First-principles data

H2InCl5 (P1)
functional: GAM
remark: doubtful: it includes the strain energy of another functional's geometry
formation energy per atom: -0.8 eV atom⁻¹

Ca4PbBi2O2 (Pmm2)
functional: r²SCAN
formation energy per atom: -1.7 eV atom⁻¹

ordered Hf0.8Zr0.2Se1.6Te0.4 (P3m1, No. 156)
functional: rev-vdW-DF2
formation energy per atom: -1.2 eV atom⁻¹

Zn4Hg3Te7 (Cm, No. 8)
functional: GGA-PBEsol
formation energy per atom: -0.3 eV atom⁻¹

Bi4Sb2Se9 (Cm, No. 8)
functional: rev-vdW-DF2
formation energy per atom: -0.3 eV atom⁻¹

ordered MgIn0.75Ga0.25 (P4/mmm, No. 123)
functional: TPSS
formation energy per atom: -0.1 eV atom⁻¹

ReIr3 (P63/mmc)
functional: RPA@r2SCAN
remark: doubtful: it includes the strain energy of another functional's geometry
formation energy per atom: -0.1 eV atom⁻¹

Sn3CuAgCo7 (Imm2, No. 44)
functional: MACE-MPA-0 (machine-learned potential)
formation energy per atom: 0.1 eV atom⁻¹

NbSiC2 (R3m, No. 160)
functional: RPA@r2SCAN
formation energy per atom: 0.1 eV atom⁻¹

Zr6WSb2 (P-62m)
functional: r2SCAN+rVV10
formation energy per atom: -0.5 eV atom⁻¹

ordered In0.25Ga0.25Al0.5N (P3m1, No. 156)
functional: DFT-LDA
remark: doubtful: it includes the strain energy of another functional's geometry
formation energy per atom: -1.1 eV atom⁻¹

GaSc4YN6 (P3m1, No. 156)
functional: MACE-MPA-0 (machine-learned potential)
formation energy per atom: -1.6 eV atom⁻¹

Sn2CuCo (P-3m1, No. 164)
functional: PET-OMat-S (machine-learned potential)
formation energy per atom: 0.0 eV atom⁻¹

Mg2Au2Ga (Fdd2)
functional: r2SCAN+D4
remark: doubtful: it includes the strain energy of another functional's geometry
formation energy per atom: -0.4 eV atom⁻¹

C10Cl4N4S4 (P2_1/c, No. 14)
functional: r2SCAN+D3(BJ)
formation energy per atom: 0.1 eV atom⁻¹

Ni6NbTi5 (Immm, No. 71)
functional: GGA-PBEsol
formation energy per atom: -0.4 eV atom⁻¹